Calculated properties

| Formula | Case | Functional | Remark | Result |
|---|---|---|---|---|
| bare Mo(110) | reaction MoO2Cl2 → MoOCl2* + O* at a full inhibitor layer of butanoic acid (bound by nPrCOOH → C4H7O* + O* + ½ H2; 3.9 per nm²), 1.54 nm² cell | r2SCAN+rVV10 | not checked against measurements; the inhibitors move aside, over an unknown barrier | reaction energy (from the separated reactants to the adsorbed products) -2.63 eV |
| gas-phase reaction WCl5 → WCl4 + Cl | - | ωB97M-V//PBE0-D3(BJ) | spin-orbit coupling is treated only roughly | reaction enthalpy at 298 K 255.7 kJ/mol |
| gaseous IrOCl2⁻ | triplet, anion of: dichlorooxoiridium | ωB97M-V//ωB97X-D3(BJ) | the singlet is spin-contaminated, so the true gap is probably about twice this | electronic energy of the singlet relative to the triplet 0.22 eV |
| gas-phase dissociative electron attachment e⁻ + Ru(acac)2 → Ru(acac)⁻ + acac | acac: acetylacetonato | B2GP-PLYP-D3(BJ)//ωB97X-D3(BJ) | not checked against measurements | thermochemical threshold energy at 0 K 4.00 eV |
| Rh(PF3) + Cl⁻ channel of DEA to gaseous RhCl(PF3) | - | ωB97M-V//ωB97X-D3(BJ) | not checked against measurements; a ground state's spin is unsure | thermochemical threshold energy at 0 K -0.49 eV |
| substitutional Zn at the Si site 0.6 Å below the Co/Si-terminated CoSi(100) surface | - | RPBE on rescaled rev-vdW-DF2 geometries | the same calculation in rev-vdW-DF2 missed its lab check on pure metals | segregation energy (from the like site 4.4 Å deep, negative if this site is favored) -0.22 eV |
| Si(100)-(2×1), with one OH and one H on each dimer, and every OH on the same side of the row | reaction MoO2Cl2 → MoOCl2(H)* + O* (in which the surface's Si-Si bond parts, with what it took from the surface in brackets), 1.18 nm² cell | r2SCAN+rVV10 | other bonds change too | length of the new O-Si bond in the product 1.64 Å |
| gas-phase abstraction Ir(EtCp)(chd) + CH3 → Ir(cyclo[C(CHCH3)CHCHCHCH])(chd) + CH4 | chd: 1,3-cyclohexadiene | ωB97M-V//ωB97X-D3(BJ) | this method missed its lab check on transition metals' reaction enthalpies | reaction enthalpy at 298 K -59.9 kJ/mol; Gibbs energy of reaction at 100 °C and 1 bar -61.3 kJ/mol; Gibbs energy of reaction at 200 °C and 1 bar -61.3 kJ/mol; Gibbs energy of reaction at 300 °C and 1 bar -61.2 kJ/mol; Gibbs energy of reaction at 400 °C and 1 bar -61.0 kJ/mol |
| clean surface of InGaZnO4 in the amorphous phase | surface Ga atom (bonded to 3 O, and to C of the adsorbate; 1.8 Å below the adsorbate-free surface's top heavy atom) beside intact adsorbed CO, coverage 0.86 per nm² | PBEsol ΔSCF on r2SCAN+rVV10 geometries | its lab check passed, but had no case like this; one small patch, and a learned potential made the glass; its calibration, in a metal, may not carry over; a bond of the surface opens | core-level Ga 2p3/2 binding energy (from the vacuum level of the adsorbate-free surface, calibrated to one measured line) 1122.70 eV |
| amorphous GaZnO_x (Ga/Zn = 5/1) | O atom (bonded to 3 Ga and 1 Zn at 1.92 to 2.03 Å), defect-free, quenched sample 1 | r2SCAN | such values missed their lab check; a learned potential made the glass | quadrupole coupling C_Q of ¹⁷O 1.62 MHz; field-gradient asymmetry η 0.55 |
| the gas-phase dissociation YCl3(SMe2) → YCl2(SMe2) + Cl | - | r2SCAN-D4//ωB97X-D3(BJ) | not checked against measurements | bond dissociation energy at 0 K 5.70 eV |
| gas-phase dissociation SiF3(OiPr) → SiF3 + OiPr | - | PBE0-D3(BJ)//ωB97X-D3(BJ) | not checked against measurements | bond dissociation energy at 0 K 5.19 eV |